{"formula": "intermetallic La3Au2", "sg": "P4/mbm", "xc": "DFT (r2SCAN)", "states at the Fermi level [per eV per atom]": 1.06}
{"formula": "CaPt4P2 (calcium platinum phosphide)", "sg": "P4_2/mnm", "xc": "DFT (r2SCAN)", "states at the Fermi level [per eV per atom]": 0.37}
{"formula": "intermetallic Mg16PdAl12", "sg": "R3m", "xc": "DFT (r2SCAN)", "states at the Fermi level [per eV per atom]": 0.34}
{"formula": "CaVMnP2 (calcium vanadium manganese phosphide)", "sg": "I-4m2", "xc": "DFT (r2SCAN)", "states at the Fermi level [per eV per atom]": 0.39}
{"formula": "intermetallic BaIr2PdGa4", "sg": "R-3m", "xc": "DFT (r2SCAN)", "states at the Fermi level [per eV per atom]": 0.32}
{"formula": "Sr2Rh4Sn3Sb", "sg": "P-4m2", "xc": "DFT (r2SCAN)", "states at the Fermi level [per eV per atom]": 0.51}
{"formula": "CaIrPtGa2", "sg": "P4/nmm", "xc": "DFT (r2SCAN)", "states at the Fermi level [per eV per atom]": 0.35}
{"formula": "Au6Al2Sn", "sg": "C2/m", "xc": "DFT (r2SCAN)", "states at the Fermi level [per eV per atom]": 0.30}
{"formula": "intermetallic Y2Cu2Ga", "sg": "Immm", "xc": "DFT (r2SCAN)", "states at the Fermi level [per eV per atom]": 0.61}
{"formula": "Zr3PtO", "sg": "Cmcm", "xc": "DFT (r2SCAN)", "states at the Fermi level [per eV per atom]": 0.52}
{"formula": "Ca3Cu4Ga2", "sg": "C2/m", "xc": "DFT (r2SCAN)", "states at the Fermi level [per eV per atom]": 0.53}
{"formula": "intermetallic Pd2GaAl4", "sg": "R-3m", "xc": "DFT (r2SCAN)", "states at the Fermi level [per eV per atom]": 0.34}
{"formula": "Sc8Sn", "sg": "I4/mmm", "xc": "DFT (r2SCAN)", "states at the Fermi level [per eV per atom]": 1.19}
{"formula": "KYbS2", "sg": "R-3m", "xc": "DFT (r2SCAN)", "states at the Fermi level [per eV per atom]": 0.48}
{"formula": "IrPdGe2 (iridium palladium germanide)", "sg": "Pmn2_1", "xc": "DFT (r2SCAN)", "states at the Fermi level [per eV per atom]": 0.15}
{"formula": "Ni8Ge2As", "sg": "C2/m", "xc": "DFT (r2SCAN)", "states at the Fermi level [per eV per atom]": 0.58}